Computed values

When the recoil ejection of SiF from the surface of (0001) surface of β-Si3N4 bearing 6.0 F and 6.0 NH per nm² (kick 50° from the outward normal at a random open azimuth to the group SiF as a whole, which has 3 Si-N bonds to the surface and whose Si lies 1.28 Å below the highest atom, 1.50 nm² cell at 0 K, one trajectory after a recoil of 27.73 eV) is calculated with r2SCAN molecular dynamics, the kinetic energy of the SiF along the normal (at 89.52 fs) is 1.60 eV.

We ran r2SCAN on HSE06 geometries on Pd on Ti's site in tetragonal SrTiO3 (space group I4/mcm) (charge -2, spin 1, about Ci symmetry, nucleus: Ti with 6 O at 1.80 to 2.02 Å, 3.89 Å from the atom with the most spin, mean of 2 alike) (remark: some of the distortion may be the host's own) and found that its net spin on the atom (in its Voronoi cell) is 0.030 electrons.